Formula  Space group  Case  Method  Remark  Result
beta-Si3N4  P63/m  Be on Si's site  r2SCAN  the spin is unsure  number of unpaired electrons in the 0 charge state 2; number of unpaired electrons in the -1 charge state 1; number of unpaired electrons in the -2 charge state 0.0; local magnetic moment on the Be atom in charge state 0, within its PAW sphere -0.02 Bohr magnetons; local magnetic moment on the Be atom in charge state -1, within its PAW sphere -0.01 Bohr magnetons
diamond cubic Si  Fd-3m  interstitial vanadium (V, which isn't a vacancy)  r2SCAN  a lower state may be missing  number of unpaired electrons in the +2 charge state 3; number of unpaired electrons in the -1 charge state 0.0; local magnetic moment on the V atom in charge state +2, within its PAW sphere 2.08 Bohr magnetons
tetragonal perovskite BaTiO3  -  Ru_{Ti}  r2SCAN  the perfect host is probably unstable at 0 K; the spin is unsure  number of unpaired electrons in the +4 charge state 0.0; number of unpaired electrons in the +3 charge state 1; number of unpaired electrons in the +2 charge state 2; number of unpaired electrons in the +1 charge state 3; number of unpaired electrons in the 0 charge state 2; number of unpaired electrons in the -1 charge state 1
hexagonal La2O3  P-3m1, trigonal  Ru_{i}  r2SCAN  the spin is unsure; a lower state may be missing  number of unpaired electrons in the +6 charge state 2; number of unpaired electrons in the +5 charge state 3; number of unpaired electrons in the +3 charge state 1; number of unpaired electrons in the +2 charge state 0.0; number of unpaired electrons in the +1 charge state 1; number of unpaired electrons in the 0 charge state 0.0